Simulation summary

Within r²SCAN, the bound I–vacancy pair, with the vacancy on the Al site, in intermetallic TiAl3 (space group I4/mmm) (lowest in energy of the symmetry-distinct Al sites) (remark: not checked against measurements; the lowest interstitial has a host atom off its site, which may take a high barrier to reach; a lower, broken-up form of the interstitial isn't counted; includes the vacancy's move to another kind of site) is found to have a log₁₀(N_vac/N_host) for a trapped I fraction of 0.5 at T = 100 °C of -73.8, a log₁₀(N_vac/N_host) for a trapped I fraction of 0.5 at T = 400 °C of -41.0 and a log₁₀(N_vac/N_host) for a trapped I fraction of 0.5 at T = 800 °C of -25.8.